At the DFT-PBEsol level, SrCdZnAs2 (space group P3m1, No. 156) (+3% biaxial strain in the (0001) plane, other dimensions held) shows a lowest zone-center optical phonon frequency (negative if imaginary) of 55.06 cm⁻¹.
According to DFT-PBEsol, Ga (space group Cmce, No. 64) (-1.5% biaxial strain in the (001) plane) has a lowest zone-center optical phonon frequency (negative if imaginary) of 82.77 cm⁻¹.
According to DFT-PBE, CSi3 (space group P-4m2, No. 115) (at 3 GPa) has a lowest zone-center optical phonon frequency (negative if imaginary) of 183.7 cm⁻¹.
At the rev-vdW-DF2 level, 2H-MoTe2 (space group P63/mmc, No. 194) shows a lowest zone-center optical phonon frequency (negative if imaginary) of 24.60 cm⁻¹.
At the MACE-MPA-0 (machine-learned potential) level, NiAs-type SnCu shows a lowest zone-center optical phonon frequency (negative if imaginary) of 93.48 cm⁻¹.
According to EAM (force field), CoAg (space group P2/m, No. 10) has a lowest zone-center optical phonon frequency (negative if imaginary) of 32.92 cm⁻¹.
According to PET-OMAD-S (machine-learned potential), ZnHgTe2 (space group R3m) (+2% biaxial strain in the (0001) plane) has a lowest zone-center optical phonon frequency (negative if imaginary) of 26.25 cm⁻¹.
According to DFT-PBE, MgZn3O4 (space group P3m1, No. 156) (+1% biaxial strain in the (0001) plane, other dimensions held) has a lowest zone-center optical phonon frequency (negative if imaginary) of 72.64 cm⁻¹.
According to PBE+D3(BJ), AuGaBr4 (space group C2/m, No. 12) has a lowest zone-center optical phonon frequency (negative if imaginary) of -72.25 cm⁻¹.
According to DFT-PBE, LiMg2Pt (space group Fm-3m, No. 225) (+1% biaxial strain in the (001) plane) has a lowest zone-center optical phonon frequency (negative if imaginary) of 154.8 cm⁻¹.
According to DFT-PBEsol, Y2AgGa (space group P4/mmm, No. 123) (at 6 GPa) has a lowest zone-center optical phonon frequency (negative if imaginary) of 108.8 cm⁻¹.
According to PET-OMAD-S (machine-learned potential), V2MoRu3Si3 (space group Amm2, No. 38) has a lowest zone-center optical phonon frequency (negative if imaginary) of 77.70 cm⁻¹.